Calculated properties

| crystal | space group | case | theory | remark | result | expt. |
|---|---|---|---|---|---|---|
| Bh CoPt | P-6m2 | at a pressure of 2 GPa | LAK | - | DOS within ~0.2 eV of EF 0.786 states/eV per atom; mean Fermi speed 4.485 10⁵ m/s; spin polarisation near the Fermi level -66.74 %; maximum site-projected spin moment 2.144 μB | CoPt (CuAuI type, P4/mmm) at ambient pressure: ordered moment = 1.6 μB (for Co, ordered) |
| CeAlGe | I41md | -1.5% [100] uniaxial strain | DFT (PBEsol) | - | DOS within ~0.2 eV of EF 2.139 states/eV per atom; spin polarisation near the Fermi level 75.86 %; maximum site-projected spin moment 0.685 μB; strain-induced change in total energy 1.241 meV/atom; σ (uniaxial, tension positive) -1.225 GPa | - |
| MoSi2-type Cr2Al | - | - | rVV10 | - | DOS within ~0.2 eV of EF 0.852 states/eV per atom; mean Fermi speed 2.760 10⁵ m/s | - |
| TaWS2Se2 | - | freestanding sheet | DFT (PBEsol) | - | DOS within ~0.2 eV of EF 0.487 states/eV per atom | - |
| RhCo | P3m1 | (0001) biaxial strain, ε∥ = +2.4%, ε⊥ = 0 | DFT (PBE) | - | DOS within ~0.2 eV of EF 1.396 states/eV per atom; mean Fermi speed 2.760 10⁵ m/s; spin polarisation near the Fermi level -10.97 %; maximum site-projected spin moment 1.764 μB | - |
| VCrH | Cm | (001)-plane biaxial strain: +1.5% | WC | - | DOS within ~0.2 eV of EF 0.610 states/eV per atom; mean Fermi speed 2.907 10⁵ m/s | - |
| TiSe2 | - | freestanding sheet | DFT (PBE) | - | DOS within ~0.2 eV of EF 0.272 states/eV per atom | - |
| SiGe | P63/mmc | - | DFT (PBE) | - | DOS within ~0.2 eV of EF 0.367 states/eV per atom; isotropic shear modulus μ (Hill approximation) 26.77 GPa; VRH Young's modulus 71.41 GPa; relative energy E_rel (reference: R-3m structure) 331.3 meV/atom | - |
| IrCuAl4 | P4/mmm | - | DFT (PBEsol) | - | DOS within ~0.2 eV of EF 0.420 states/eV per atom | - |
| Sr2TiMoO6 | Fm-3m | constrained to the Sr2MnMoO6 lattice | PBEsol+U | - | DOS within ~0.2 eV of EF 0.348 states/eV per atom | - |
| WReS3Se | - | freestanding sheet | r2SCAN meta-GGA | - | DOS within ~0.2 eV of EF 0.421 states/eV per atom | - |
| RuPdGe2 | P21 | (001) biaxial strain, ε∥ = +2.4%, ε⊥ = 0 | DFT (PBE) | doubtful | DOS within ~0.2 eV of EF 0.216 states/eV per atom | - |
| ZnGeN2 | P-6m2 | - | r²SCAN+D3(BJ) | - | DOS within ~0.2 eV of EF 0.326 states/eV per atom; mean Fermi speed 3.322 10⁵ m/s | - |
| LaAl2Ge2 | P-3m1 | (0001) biaxial strain, ε∥ = +1.5%, ε⊥ = 0 | PBE+SOC | - | DOS within ~0.2 eV of EF 0.365 states/eV per atom | - |
| Hf6CN3 | Pm | (100)-plane biaxial strain: +1.5% | RPBE | - | DOS within ~0.2 eV of EF 0.460 states/eV per atom | - |
| NiCuAl2 | P4/mmm | (110)-plane biaxial strain: -3% | DFT (PBE) | - | DOS within ~0.2 eV of EF 0.233 states/eV per atom; mean Fermi speed 9.084 10⁵ m/s; strain-induced change in total energy 21.73 meV/atom; avg. in-plane stress (+ = tension) -9.691 GPa | - |
| VTaC2 | R-3m | +1.5% [0001] uniaxial strain | TPSS | - | DOS within ~0.2 eV of EF 0.409 states/eV per atom; mean Fermi speed 4.923 10⁵ m/s; strain-induced change in total energy 3.159 meV/atom; σ (uniaxial, tension positive) 7.069 GPa | - |
| Pd2SnGe | Pmn21 | -2% [100] uniaxial strain | rVV10 | - | DOS within ~0.2 eV of EF 0.283 states/eV per atom; strain-induced change in total energy 0.941 meV/atom; σ (uniaxial, tension positive) -0.714 GPa | - |
| Sn2GeSi | Pmm2 | +0.5% biaxial strain in the (001) plane | WC | - | DOS within ~0.2 eV of EF 0.058 states/eV per atom | - |
| Ta2Nb2WB5 | R-3m | - | DFT (PBEsol) | - | DOS within ~0.2 eV of EF 0.251 states/eV per atom | - |
| LiZrPt2 | Fm-3m | - | DFT (PBEsol) | - | DOS within ~0.2 eV of EF 0.474 states/eV per atom; mean Fermi speed 7.508 10⁵ m/s | - |
| Ba2RuMnBi4 | I-4m2 | (001)-plane biaxial strain: +1.5% | DFT (PBE) | doubtful | DOS within ~0.2 eV of EF 1.097 states/eV per atom; strain-induced change in total energy 2.365 meV/atom; avg. in-plane stress (+ = tension) 0.912 GPa | - |
| TaGe | P63/mmc | - | DFT-LDA | - | DOS within ~0.2 eV of EF 0.788 states/eV per atom; mean Fermi speed 4.114 10⁵ m/s | - |
| HfNb3Si4 | Pm | +2.4% [100] uniaxial strain | DFT (PBEsol) | - | DOS within ~0.2 eV of EF 0.525 states/eV per atom | - |
| InSb | P4/nmm | on the lattice of InBi | PBE+D3(BJ) | doubtful | DOS within ~0.2 eV of EF 0.254 states/eV per atom; mean Fermi speed 6.008 10⁵ m/s | - |
| Hg | P6/mmm | - | DFT (PBE) | - | DOS within ~0.2 eV of EF 0.142 states/eV per atom; mean Fermi speed 9.736 10⁵ m/s | - |
| ZrTiN2 | P-6m2 | +1.5% biaxial strain in the (0001) plane, other dimensions held | DFT-LDA | - | DOS within ~0.2 eV of EF 0.261 states/eV per atom; mean Fermi speed 4.261 10⁵ m/s; strain-induced change in total energy 9.398 meV/atom; avg. in-plane stress (+ = tension) 10.02 GPa | - |
| V2Se5 | I4/mmm | at a pressure of 2 GPa | DFT (PBE) | - | DOS within ~0.2 eV of EF 0.734 states/eV per atom | - |
| RuSi2 | P6/mmm | - | SCAN | - | DOS within ~0.2 eV of EF 0.538 states/eV per atom | - |
| Ru2Cu | I4/mcm | constrained to the Co2Cu lattice | DFT-LDA | - | DOS within ~0.2 eV of EF 1.056 states/eV per atom | - |
| Au | Im-3m | - | PW91 | - | DOS within ~0.2 eV of EF 0.293 states/eV per atom; mean Fermi speed 13.75 10⁵ m/s; C11 132.8 GPa; C12 142.3 GPa; C44 53.33 GPa | - |
| C15 Laves phase TaV2 | - | - | r²SCAN+D3(BJ)+SOC | - | DOS within ~0.2 eV of EF 1.285 states/eV per atom | - |